DFT results

* gas-phase reaction CH3CH(CH3)CH(CH3)CH3 → 2 CH3CHCH3: PBE0-D3(BJ) (remark: not checked against measurements) molar reaction enthalpy at 298 K 326.2 kJ/mol, ΔS at 298 K and 1 bar 217 J/(mol K)
* gas-phase reaction AlH2(dmap) → AlH(CH3N(CH2)CH2CH(CH3)O) + H2, dmap: 1-dimethylamino-2-propoxide: rev-vdW-DF2//PBE0-D3(BJ) (remark: the same calculation in ωB97M-V missed its lab check) molar reaction enthalpy at 298 K 104.7 kJ/mol
* gas-phase reaction Ge(iPr)4 → GeH(iPr)3 + propene: PBE0-D3(BJ) (remark: not checked against measurements) enthalpy change of the reaction at 298 K 104.4 kJ/mol, reaction entropy change at 298 K, 1 bar 199 J/(mol K)
* gas-phase reaction Al(CH3CH(CH2)CH3)2Br → AlBr + CH3CH(CH3)CH2CH2CH(CH3)CH3: r2SCAN-D4//PBE0-D3(BJ) (remark: not checked against measurements) molar reaction enthalpy at 298 K 111.3 kJ/mol
* the gas-phase oxidative addition CuCp + NH3 → CuH(NH2)Cp: ωB97M-V//ωB97X-D3(BJ) (remark: this method missed its lab check on transition metals' reaction enthalpies; a species has a lower, rearranged form; a species is a high-lying triplet, not what would really form) ΔH of reaction at 298 K 182.9 kJ/mol, Gibbs free energy of the products relative to the reactants at 100 °C and 1 bar 220.6 kJ/mol, Gibbs free energy of the products relative to the reactants at 200 °C and 1 bar 231.0 kJ/mol, Gibbs free energy of the products relative to the reactants at 300 °C and 1 bar 241.0 kJ/mol, Gibbs free energy of the products relative to the reactants at 400 °C and 1 bar 250.8 kJ/mol
* gas-phase reaction SiMe3(OEt) + H2O → SiMe3(OH) + EtOH: ωB97M-V//PBE0-D3(BJ) (remark: not checked against measurements) enthalpy change of the reaction at 298 K 5.5 kJ/mol, Gibbs free energy of reaction at 298 K and 1 bar -1 kJ/mol, Gibbs free energy of reaction at 500 K and 1 bar -7 kJ/mol, Gibbs free energy of reaction at 700 K and 1 bar -14 kJ/mol
* the gas-phase reaction cymene → cyclo[C(C(CH3)2)CHCHC(CH3)CHCH] + H, cymene: p-cymene: r2SCAN-D4//PBE0-D3(BJ) (remark: not checked against measurements) molar reaction enthalpy at 298 K 332.2 kJ/mol
* gas-phase reaction BCl2(NHEt) → BCl2(NH2) + C2H4: r2SCAN-D4//PBE0-D3(BJ) (remark: not checked against measurements) enthalpy change of the reaction at 298 K 79.2 kJ/mol